Computed values

Formula, Case, Functional, Remark, Result
oxygen vacancy (V_O) in low-density amorphous InGaZnO4 (ρ = 5.53 g/cm³), "sample #6, 168 atoms", r²SCAN, a learned potential made the glass; not checked against measurements, "long-range migration barrier from the lowest-energy site, charge state +2 1.23 eV"
V_O in a-In-Zn-O (In:Zn = 1:2), "sample #5, 156 atoms", HSE06 (relaxed in HSE06), a learned potential made the glass; not checked against measurements; the highest saddle's energy is only estimated, "long-range migration barrier from the lowest-energy site, charge state +2 1.12 eV"
interstitial hydrogen in amorphous indium gallium zinc oxide (In:Ga:Zn = 3:1:1), "sample #4, 168 atoms", HISS, "a learned potential made the glass; the activation energy is too high, to judge by measurements; the highest saddle's energy is only estimated", "long-range migration barrier from the lowest-energy site, charge state +1 1.18 eV"
V_O in a-In-Ga-O (In:Ga = 1:2), "sample #4, 180 atoms", HSE06 (relaxed in HSE06), a learned potential made the glass; not checked against measurements; corrected for the glass's own relaxation, "long-range migration barrier from the lowest-energy site, charge state +2 1.33 eV"
interstitial hydrogen in amorphous gallium zinc oxide (Ga:Zn = 1:2), "sample #7, 156 atoms", HSE, "a learned potential made the glass; the activation energy is too high, to judge by measurements", "long-range migration barrier from the lowest-energy site, charge state +1 1.42 eV"
V_O in a-Ga-Zn-O (Ga:Zn = 2:1), "sample #5, 168 atoms", HSE, a learned potential made the glass; not checked against measurements; a lower path may be missing, "long-range migration barrier from the lowest-energy site, charge state +2 1.43 eV"
oxygen vacancy in amorphous indium–gallium–zinc oxide (In:Ga:Zn atomic ratio 2:1:3), "sample #7, 162 atoms", r²SCAN, a learned potential made the glass; not checked against measurements, "long-range migration barrier from the lowest-energy site, charge state +2 1.45 eV"
interstitial hydrogen in amorphous indium zinc oxide (In:Zn = 1:1), "sample #3, 162 atoms", r²SCAN, "a learned potential made the glass; the activation energy is too high, to judge by measurements", "long-range migration barrier from the lowest-energy site, charge state +1 1.14 eV"
V_O in a-In-Ga-O (In:Ga = 2:1), "sample #8, 180 atoms", HSE, a learned potential made the glass; not checked against measurements; the highest saddle's energy is only estimated, "long-range migration barrier from the lowest-energy site, charge state +2 1.27 eV"
interstitial hydrogen in amorphous indium gallium zinc oxide (In:Ga:Zn = 1:1:4), "sample #5, 156 atoms", r²SCAN, "a learned potential made the glass; the activation energy is too high, to judge by measurements", "long-range migration barrier from the lowest-energy site, charge state +1 1.36 eV"
interstitial hydrogen in amorphous indium gallium oxide (In:Ga = 3:1), "sample #6, 180 atoms", HSE06 (relaxed in HSE06), "a learned potential made the glass; the activation energy is too high, to judge by measurements", "long-range migration barrier from the lowest-energy site, charge state +1 1.02 eV"
interstitial hydrogen in amorphous indium gallium oxide (In:Ga = 1:1), "sample #8, 180 atoms", HISS, "a learned potential made the glass; the activation energy is too high, to judge by measurements; the highest saddle's energy is only estimated", "long-range migration barrier from the lowest-energy site, charge state +1 1.75 eV"
interstitial hydrogen in amorphous indium gallium zinc oxide (In:Ga:Zn = 1:3:6), "sample #5, 154 atoms", HSE06 (relaxed in HSE06), "a learned potential made the glass; the activation energy is too high, to judge by measurements", "long-range migration barrier from the lowest-energy site, charge state +1 1.30 eV"
V_O in a-In-Zn-O (In:Zn = 1:5), "sample #2, 150 atoms", HSE06 (relaxed in HSE06), a learned potential made the glass; not checked against measurements; a lower path may be missing, "long-range migration barrier from the lowest-energy site, charge state +2 1.79 eV"
oxygen vacancy in amorphous indium–gallium–zinc oxide (In:Ga:Zn atomic ratio 3:1:2), "sample #5, 168 atoms", HISS, a learned potential made the glass; not checked against measurements; the highest saddle's energy is only estimated, "long-range migration barrier from the lowest-energy site, charge state +2 1.30 eV"
an O vacancy in amorphous In-Ga-Zn oxide (In:Ga:Zn = 2:1:2), 161-atom sample no. 5, HISS, a learned potential made the glass; not checked against measurements; corrected for the glass's own relaxation, "long-range migration barrier from the lowest-energy site, charge state +2 1.76 eV"